Simulation summary

- low-density amorphous InGaZnO4 (5.24 g/cm³), In atom (bonded to 6 O; 3.84 Å from the defect) at an O vacancy holding one H (charge +1; as H on metal; the missing O was bonded to 2 In, 1 Ga and 1 Zn; nearest metals Ga at 1.8 Å, Zn at 2.0 Å, In at 2.5 Å, In at 3.1 Å and In at 3.7 Å): LAK on r²SCAN geometries (remark: such values missed their lab check, which had only other elements; a learned potential made the glass; the sign means little, as η is near 1) indium-115 quadrupolar coupling C_Q 218 MHz
- Sc_Mo point defect in suspended monolayer 2H-MoTe2: r²SCAN+rVV10 (remark: a lower bound, as the guest's own compounds aren't counted; not checked against measurements) E_form (neutral, Mo-rich, hcp Sc reservoir) -0.83 eV, E_form (neutral, Te-rich, hcp Sc reservoir) -1.49 eV
- yttrium-doped wurtzite Al0.67Sc0.33N (8.33% of cation sites), unstressed, one Al28Sc16Y4N48 SQS, +P to −P along the lowest unconstrained path located, 48 f.u. switched: LDA (remark: not checked against measurements) energy barrier for polarization reversal 52.9 meV per formula unit
- O vacancy near the a-HfO2/monolayer-WSe2 interface, site with bonds to 3 Hf in the amorphous HfO2 layer, 4.2 Å from interface 2, EF at the top of the monolayer WSe2 valence band, with respect to O2 molecules: r²SCAN+rVV10 (remark: one site in one model; not checked against measurements) ΔEf, charge state +1 5.43 eV
- (101) surface of α-cristobalite SiO2 at a coverage of 4.9 OCH3 nm⁻², aniline adsorbed, 1.63 nm² periodic slab model: transition-state theory on ωB97M-V//r²SCAN+rVV10 (remark: not checked against measurements) Ea(molecular desorption, 250 °C) in the Arrhenius rate law 0.53 eV, log10(k_des/s⁻¹) for molecular desorption at 150 °C 10.5, log10(k_des/s⁻¹) for molecular desorption at 250 °C 11.7, log10(k_des/s⁻¹) for molecular desorption at 350 °C 12.5, log10(k_des/s⁻¹) for molecular desorption at 450 °C 13.1
- Zn-Sn co-doped wurtzite GaN with 16.7% Zn and 16.7% Sn on the cation sites, cell and ions relaxed to zero stress, single Ga32Zn8Sn8N48 SQS cell: r²SCAN+rVV10 V per cation 23.99 Å³, c/a axial ratio 1.625, mean u parameter 0.3772
- gaseous SnH3(NH2): PBE0-D3(BJ) shortest Sn-H bond in the coordination sphere of the central atom 1.706 Å, maximum Sn-H distance between the central atom and its ligands 1.718 Å, r(Sn-N) between the central atom and the ligand 2.036 Å, IAO charge on the central Sn 0.85 e, central-atom Sn charge from Bader charge analysis 1.59 e
- CHCHC* dissociation into CHC* and CH* on the N/Ti-terminated TiN(100) surface: harmonic transition-state theory on rev-vdW-DF2 (remark: this method missed its lab check on barriers) log₁₀ of the forward rate constant kf (s⁻¹) at 200 °C -5.8, log₁₀ of the forward rate constant kf (s⁻¹) at 300 °C -2.5, log₁₀ of the forward rate constant kf (s⁻¹) at 400 °C -0.2, log10 kb (s⁻¹ per site, unit coverages) at 300 °C 6.5
- amorphous Ga-Zn oxide (Ga:Zn = 1:5), Zn atom (bonded to 4 O; 3.77 Å from the defect) at interstitial H (charge -1; as a hydroxyl; nearest metals Zn at 2.5 Å, Zn at 2.5 Å, Zn at 2.6 Å, Zn at 2.6 Å and Zn at 3.1 Å): r2SCAN (remark: not checked against measurements; a learned potential made the glass; metals trap two of the electrons, and in HSE06 such forms are almost never as stable as charge +1; includes a lasting rearrangement of the glass; without the cell's charged background, about 0.2 eV higher per unit of positive charge; with the core hole its sign may differ) initial-state ΔBE(Zn 1s) vs. the Zn mean in the defect-free film -0.31 eV, ΔEB(Zn 1s, initial state) with respect to the same site in the defect-free cell 0.24 eV
- clean (0001) surface of β-Si3N4, N atom (in C9H24HfN3; bonded to 2 C and Hf) of the adsorbed product of the step Hf(NEtMe)4 → Hf(NEtMe)3* + NEtMe*, areal coverage of 0.67 per square nanometer: HSE06 ΔSCF on r²SCAN+rVV10 geometries (remark: not checked against measurements; the surface is metastable, as it has a lower form; the product may have lower forms) N 1s binding energy shift vs. N bound to 2 C and Hf in gaseous TEMAH 1.76 eV
- gas-phase reaction Ag(hfac)(CO) → Ag(hfac) + CO, hfac: hexafluoroacetylacetonato: a collision-limit estimate on PBE0-D3(BJ) (remark: not checked against measurements) log10(k∞,max/s⁻¹) at 200 °C 5.8, log10(k∞,max/s⁻¹) at 300 °C 7.9, log10(k∞,max/s⁻¹) at 400 °C 9.3
- non-crystalline In–Ga–Zn oxide with [In]:[Ga]:[Zn] = 2:2:1, Zn atom (bonded to 4 O and 1 H; to 4 O without the defect; 1.81 Å from the defect) at interstitial H (charge -1; as H on metal; nearest metals Ga at 1.7 Å, Zn at 1.8 Å, Zn at 2.7 Å, Ga at 3.0 Å and Ga at 3.1 Å): HSE06 on r²SCAN geometries (remark: such values missed their lab check; a learned potential made the glass; usually not the lowest form at this charge) C_Q (e²qQ/h) of ⁶⁷Zn 10.8 MHz
- gaseous ScCp2Cl, 10 Pa in 100 Pa of N2: unimolecular rate theory on ωB97M(2)//PBE0-D3(BJ) (remark: the same calculation in ωB97M-V missed its lab check on main-group rates; faster routes may be missing) log10 of the upper limit to the total single-step unimolecular decomposition rate in s⁻¹ at 100 °C -43.1, log10 of the upper limit to the total single-step unimolecular decomposition rate in s⁻¹ at 200 °C -27.9, log10 of the upper limit to the total single-step unimolecular decomposition rate in s⁻¹ at 300 °C -18.3, log10 of the upper limit to the total single-step unimolecular decomposition rate in s⁻¹ at 400 °C -12.4, lower bound on the temperature at which the total one-step unimolecular decomposition rate reaches 0.01 s⁻¹ 715 °C
- gas-phase dissociation SeH(NHMe)⁻ (in loosely held pieces) → SeH + NHMe⁻: ωB97M-V//ωB97X-D3(BJ) (remark: not checked against measurements) energy of dissociation at 0 K 2.13 eV
- dissociation of adsorbed CH2N into adsorbed CH2 and N on the Co/Si-terminated CoSi(100) surface: harmonic transition-state theory on optB88-vdW//rev-vdW-DF2 (remark: the same calculation in rev-vdW-DF2 missed its lab check on barriers) log₁₀ of the forward rate constant kf (s⁻¹) at 200 °C -1.0, log₁₀ of the forward rate constant kf (s⁻¹) at 300 °C 1.5, log₁₀ of the forward rate constant kf (s⁻¹) at 400 °C 3.2, log10 kb (s⁻¹ per site, unit coverages) at 300 °C 4.0
- hexagonal GaN, nitrogen self-interstitial (N_i), charge 0, spin 1/2, about Cs symmetry, nucleus: Ga with 4 N at 1.90 to 1.93 Å, 1.9 Å from the atom with the most spin: PBEsol on HSE06 geometries (remark: the isotropic part lacks core polarization) gallium-69 contact hyperfine constant -63.2 MHz, ⁶⁹Ga anisotropic hyperfine parameter b (A∥ = a + 2b) -3.43 MHz